Simulation summary

At the PBE level, WMoIrO9 (space group P4mm) (at 3 GPa) (remark: doubtful: the average over energy may be far from the value at the Fermi level itself, and can even change the other way) shows a density of states within about 0.4 eV of the Fermi level of 0.285 states/eV per atom.

According to PBE+D3(BJ), Nb2Se3Te (space group P-3m1) (P-3m1 order with 5% unlike pairs) (remark: doubtful) has a density of states within about 0.4 eV of the Fermi level of 0.749 states/eV per atom.

According to LDA, TaWMo2Si8 (space group Cmm2) has a density of states within about 0.4 eV of the Fermi level of 0.240 states/eV per atom.

According to r2SCAN, TaNb7C4N4 (space group C2) (+2.4% biaxial strain in the (001) plane, other dimensions held) has a density of states within about 0.4 eV of the Fermi level of 0.548 states/eV per atom, an energy relative to the unstrained cell of 25.80 meV/atom and a mean in-plane stress, positive in tension of 14.75 GPa.

At the PBE+D3(BJ) level, AlB5P6 (space group Amm2) (at 6 GPa) shows a density of states within about 0.4 eV of the Fermi level of 0.125 states/eV per atom.

According to TPSS, Hf3TiNb2N6 (space group P-3m1, No. 164) has a density of states within about 0.4 eV of the Fermi level of 0.365 states/eV per atom.

At the LDA level, Mn2PtPd3Ni6 (space group Pmm2, No. 25) shows a density of states within about 0.4 eV of the Fermi level of 1.218 states/eV per atom, a spin polarisation near the Fermi level of -25.42 % and a largest spin moment on one atom of 3.554 μB.

At the LDA level, TiV4Si3 (space group I4/mcm, No. 140) (-2.4% biaxial strain in the (001) plane) (remark: doubtful: the average over energy may be far from the value at the Fermi level itself, and can even change the other way) shows a density of states within about 0.4 eV of the Fermi level of 0.812 states/eV per atom.

According to RPBE, Ba3Ti2NbO9 (space group Cmmm, No. 65) (remark: doubtful) has a density of states within about 0.4 eV of the Fermi level of 0.203 states/eV per atom.

At the PBEsol level, Ga3N2As (space group P63mc, No. 186) (on the lattice of Ga3N2P) shows a density of states within about 0.4 eV of the Fermi level of 0.103 states/eV per atom.

According to PBEsol, HfWNb2O8 (space group Cmm2) (on the lattice of HfWTi2O8) has a density of states within about 0.4 eV of the Fermi level of 0.400 states/eV per atom.

According to BLYP, Nb2MoVO8 (space group Pm) (-1% uniaxial strain along [100]) has a density of states within about 0.4 eV of the Fermi level of 0.526 states/eV per atom, a spin polarisation near the Fermi level of 18.78 % and a largest spin moment on one atom of 1.128 μB.

At the PBE level, HfReS2Te2 (space group Imm2, No. 44) (+2% biaxial strain in the (001) plane, other dimensions held) shows a density of states within about 0.4 eV of the Fermi level of 0.490 states/eV per atom, an energy relative to the unstrained cell of 6.793 meV/atom and a mean in-plane stress, positive in tension of 2.062 GPa.

At the PBEsol level, Ti3Ta3Al2C4 (space group P-3m1, No. 164) shows a density of states within about 0.4 eV of the Fermi level of 0.292 states/eV per atom.

At the PBEsol level, IrNi7Si8 (space group Cm, No. 8) (at 2 GPa) shows a density of states within about 0.4 eV of the Fermi level of 0.262 states/eV per atom.

According to PBE, Ti3W3Al2C4 (space group P-3m1) has a density of states within about 0.4 eV of the Fermi level of 0.356 states/eV per atom, a shear modulus (Hill average) of 143.2 GPa, a Young's modulus (Hill average) of 349.1 GPa, an elastic constant C11 of 399.8 GPa, an elastic constant C12 of 119.4 GPa and an elastic constant C13 of 119.7 GPa.

According to r2SCAN, WRu (space group Imma) has a density of states within about 0.4 eV of the Fermi level of 0.803 states/eV per atom and an energy relative to the R-3m order of -56.75 meV/atom.

At the optB88-vdW level, W2Mo2BP (space group P21, No. 4) (+1.5% uniaxial strain along [100], other dimensions held) shows a density of states within about 0.4 eV of the Fermi level of 0.567 states/eV per atom.

At the r2SCAN level, Ta5NbN6 (space group Cm, No. 8) (remark: doubtful) shows a density of states within about 0.4 eV of the Fermi level of 0.104 states/eV per atom.

At the PBE level, HfZrNb2O8 (space group Pm, No. 6) shows a density of states within about 0.4 eV of the Fermi level of 0.400 states/eV per atom.

According to PBEsol, Ta3Mo2CrN6 (space group C2/m) (-2.25% biaxial strain in the (001) plane) has a density of states within about 0.4 eV of the Fermi level of 0.370 states/eV per atom.

According to PBEsol, Ti3C2Si (space group P63/mmc) (-0.8% biaxial strain in the (0001) plane) has a density of states within about 0.4 eV of the Fermi level of 0.305 states/eV per atom, an energy relative to the unstrained cell of 2.077 meV/atom and a mean in-plane stress, positive in tension of -3.453 GPa.

According to PBEsol, Hg4Cr2As3I3 (space group Pm) (spins ferromagnetic) has a density of states within about 0.4 eV of the Fermi level of 0.242 states/eV per atom, a spin polarisation near the Fermi level of 69.80 % and a largest spin moment on one atom of 3.774 μB.

According to rev-vdW-DF2, Ga2InB3As6 (space group P3m1, No. 156) (on the lattice of Ga2InB3P6) has a density of states within about 0.4 eV of the Fermi level of 0.405 states/eV per atom.

According to PBEsol, PbRu3O8 (space group C2/m, No. 12) (-1% uniaxial strain along [001]) has a density of states within about 0.4 eV of the Fermi level of 0.593 states/eV per atom, an energy relative to the unstrained cell of 0.362 meV/atom and a uniaxial stress, positive in tension of -0.954 GPa.

At the PBEsol level, Mg2Cu2SiGeO8 (space group Imm2, No. 44) (+3.6% biaxial strain in the (100) plane, other dimensions held) shows a density of states within about 0.4 eV of the Fermi level of 0.330 states/eV per atom, a spin polarisation near the Fermi level of -71.88 %, a largest spin moment on one atom of 0.575 μB and a mean in-plane stress, positive in tension of 12.84 GPa.

According to PBEsol, AuInCr4Se8 (space group F-43m) (on the lattice of AuInCr4S8) has a density of states within about 0.4 eV of the Fermi level of 0.236 states/eV per atom, a spin polarisation near the Fermi level of 16.00 % and a largest spin moment on one atom of 2.525 μB.

At the LAK level, Mg5AgAuZn5 (space group Pm, No. 6) (-1% biaxial strain in the (010) plane) (remark: doubtful: the average over energy may be far from the value at the Fermi level itself, and can even change the other way) shows a density of states within about 0.4 eV of the Fermi level of 0.294 states/eV per atom.

According to PBEsol, SiGe5Sb8 (space group Pm) has a density of states within about 0.4 eV of the Fermi level of 0.317 states/eV per atom.

According to rev-vdW-DF2, IrNi3Si8 (space group R-3m, No. 166) (-1.2% biaxial strain in the (0001) plane) has a density of states within about 0.4 eV of the Fermi level of 0.261 states/eV per atom.

At the PBE level, InGa5NAs5 (space group P3m1, No. 156) shows a density of states within about 0.4 eV of the Fermi level of 0.088 states/eV per atom.

According to PW91, AuSbAsBr (space group P3m1, No. 156) (at 2 GPa) has a density of states within about 0.4 eV of the Fermi level of 0.460 states/eV per atom.